DFT results

Crystal, Space group, Method, Result
Y₂CoGe₆, #38, r²SCAN, density 6.48 g/cm³; cohesive energy 4.50 eV/atom; states at Fermi level 0.43 per eV per atom
Ba₂ScAlPo₅, #36, r²SCAN, theoretical least direct gap 1.10 eV
"GaAs (dopant: Be, doping density: 10^18.5/cm³, growth: 520 °C at anion share 0.6)", -, VASP (PBEsol), log10 of the holes per cm³ 18.50; acceptor level 0.0202 eV; supersaturation -0.705 eV
BiPO4, P21/m, r²SCAN, mean surface energy of the equilibrium shape 0.53 J/m²; share of the equilibrium shape on its main form of face 36 %; flatness of the equilibrium shape 1; elongation of the equilibrium shape 1.45; sphericity of the equilibrium shape 0.85; formation energy of a 5 nm particle -2.028 eV per atom